First-principles data

compound; space group; case; functional; remark; E_surf [J/m^2]
HgCdSTe(11-20) slab; R3m; 8.7 Å thick layer; PBE; doubtful: it includes the strain energy of another functional's geometry; 0.1
MgCdSe2; I-42d; (110) surface, 17.0 Å film; PBE+D3; doubtful: it includes the strain energy of another functional's geometry; 0.5